DFT results

1. RaSr2S3 (space group P-3m1), neutral point defect V_Ra, 24 atoms per supercell: r2SCAN+D3(BJ) (remark: doubtful: the moment doesn't fit the electron count, so bands are partly filled on this k-mesh) net spin moment of the cell 1.675 μB, largest spin moment on one atom 0.193 μB
2. Sr2Pt3InGe4 (space group P-4m2), neutral point defect V_Sr, 30 atoms per supercell: r2SCAN+SOC density of states within about 0.4 eV of the Fermi level 0.420 states/eV per atom